First-principles data

formula  space group  method  result
LiBaUTe3  Cmcm, No. 63  r2SCAN+rVV10  principal component of the electric field gradient at the lithium site -0.03 ×10²¹ V/m²; principal component of the electric field gradient at the barium site -3.15 ×10²¹ V/m²; EFG asymmetry (Ba) 0.43; unsigned quadrupole coupling constant (QCC) of Ba 18.0 MHz; position of the highest-frequency peak in the barium NQR spectrum 9.28 MHz
KInW2O8  P-3m1, No. 164  r2SCAN  elastic constant C11 90.9 GPa; elastic constant C12 43.8 GPa; elastic constant C13 16.7 GPa; elastic constant C33 38.6 GPa; elastic constant C44 13.3 GPa; elastic constant C14 2.5 GPa
InTi3S6  R-3  r2SCAN  imaginary dielectric function ε2 (interband only) at 3 eV 4.1; imaginary dielectric function ε2 (interband only) at 5 eV 8.4
CaScH5  C2/c, No. 15  r2SCAN shifted to the HSE06 gap  computed offset of the absorption onset above the band gap 1.59 eV; optical absorption edge at 10 μm⁻¹ (direct transitions only) 4.21 eV; direct absorption coefficient at 589 nm 0.00 per μm; ideal solar conversion efficiency of a 0.5 micron thick PV cell without phonon-assisted absorption 0.7 %
double perovskite La2CuIrO6  P-1, No. 2  r2SCAN  magnetization M 0.20 Bohr magnetons per atom
Pb2Pt3O8  C2/m  r2SCAN+rVV10  nearest-neighbour Pt–O distance 2.00 Å; nearest-neighbour Pb–O distance 2.30 Å
TiV2  P6_3/mmc, No. 194  r2SCAN  n(Ti 3d) per atom summed over filled states 2.8; normalized first moment of the occupied Ti 3d projected density of states about EF -0.97 eV; n(V 3d) per atom summed over filled states 4.1; normalized first moment of the occupied V 3d projected density of states about EF -1.20 eV
Sr2IrPtN  P4/mmm, No. 123  r2SCAN  resistivity × MFP, worst axis 389 ×10⁻¹⁶ Ω m²